Computed values

reaction iPr-dad* → CH3CH(CH3)NCHCH* + CH3CH(CH3)N* on Al-terminated NiAl(100), iPr-dad: 1,4-diisopropyl-1,4-diazabutadiene by optB88-vdW//rev-vdW-DF2 (remark: the same calculation in rev-vdW-DF2 missed its lab check) => forward activation barrier from the adsorbed reactant 0.59 eV, saddle-point energy with respect to the gaseous reactant -3.75 eV
the reaction Cu(hfac)* → Cu* + hfac* on Al/Cu-terminated θ-CuAl2(101), hfac: hexafluoroacetylacetonate by RPBE//rev-vdW-DF2 (remark: the saddle has no imaginary mode on a rigid slab; the surface itself rearranges; the barrier may be far too high, as the path may not begin at the reactant's lowest pose; the top lies below the separated reactants or products) => forward activation barrier from the adsorbed reactant -0.13 eV
reaction NiCl* → Ni* + Cl* on Ni/Si-terminated NiSi(010) (axes b < a < c) by rev-vdW-DF2 (remark: this method missed its lab check; the saddle has no imaginary mode on a rigid slab; the saddle is mainly another motion than the bond's breaking) => forward activation barrier from the adsorbed reactant 0.11 eV
the reaction Rh(C2H4)2(Cp)* → Rh(C2H4)2* + (Cp)* on Rh(211) precovered with 7.3 CO per nm², 1.78 nm² cell by rev-vdW-DF2 (remark: this method missed its lab check on clean surfaces' barriers; an adsorbate's ring lies on the surface, and has nearly left its metal; an adsorbed state may be short-lived; only an estimate, as no saddle converged; the top lies below the separated reactants or products) => forward activation barrier from the adsorbed reactant -0.09 eV
HI* dissociation to H* + I* on I-precovered (6.9 nm⁻²) Si-terminated NiSi₂(111), 1.15 nm² of surface per periodic cell by optB88-vdW//rev-vdW-DF2 (remark: the same calculation in rev-vdW-DF2 missed its lab check on clean surfaces' barriers; an adsorbed state may be short-lived) => forward activation barrier from the adsorbed reactant 0.51 eV
the reaction Ru(acac)3* → Ru(CH3C(O)CHC(CH2)O)(acac)2* + H* on Ru(0001) precovered with 5.0 CH3 per nm², 1.59 nm² cell, acac: acetylacetonate by RPBE//rev-vdW-DF2 (remark: the reactant is unbound in this method, so this means little) => forward activation barrier from the adsorbed reactant 0.31 eV
the reaction CH3OH* → CH3O* + H* on Mo(321) precovered with 7.2 Cl per nm², 1.11 nm² cell by r2SCAN+rVV10//rev-vdW-DF2 (remark: the same calculation in rev-vdW-DF2 missed its lab check on clean surfaces' barriers) => forward activation barrier from the adsorbed reactant 0.34 eV, activation barrier for the back reaction starting from separately adsorbed products 1.67 eV, difference in gas-referenced transition-state energy between the covered and clean surfaces (covered − clean) 0.02 eV
the reaction CoH(PF3)4* → CoH(PF3)3* + PF3* on Co/Si-terminated CoSi(100) precovered with 3.8 I per nm², 1.56 nm² cell by optB88-vdW//rev-vdW-DF2 (remark: the same calculation in rev-vdW-DF2 missed its lab check on clean surfaces' barriers; the search may have missed a lower arrangement of the layer) => forward activation barrier from the adsorbed reactant 1.27 eV, saddle-point energy with respect to the gaseous reactant 0.27 eV
C-O bond scission in adsorbed CO to give C* + O* on Al/Ru-terminated RuAl(110) by optB88-vdW//rev-vdW-DF2 (remark: the same calculation in rev-vdW-DF2 missed its lab check) => forward activation barrier from the adsorbed reactant 1.74 eV, saddle-point energy with respect to the gaseous reactant -0.46 eV
Co(CH₂CHCH₂)(CO)₂* → Co(CO)₂* + CH₂CHCH₂* on Co/Si-terminated CoSi₂(110) by optB88-vdW//rev-vdW-DF2 (remark: the same calculation in rev-vdW-DF2 missed its lab check; the barrier may be too low, as DFT didn't follow the whole path) => forward activation barrier from the adsorbed reactant 0.62 eV
reaction MeCpH* → (MeCp)* + H* on Si-terminated ZrSi2(021) (axes c < a < b), MeCpH: 1-methylcyclopentadiene by RPBE//rev-vdW-DF2 => forward activation barrier from the adsorbed reactant 0.64 eV, saddle-point energy with respect to the gaseous reactant 0.57 eV
reaction Ir(acac)(CO)₂* → Ir(CH₃C(O)CC(CH₃)O)(CO)₂* + H* on Ir(111) precovered with 15.5 Zn per nm², 1.61 nm² cell, acac: acetylacetonate by r2SCAN+rVV10//rev-vdW-DF2 (remark: the same calculation in rev-vdW-DF2 missed its lab check on clean surfaces' barriers) => forward activation barrier from the adsorbed reactant 2.69 eV, saddle-point energy with respect to the gaseous reactant 1.55 eV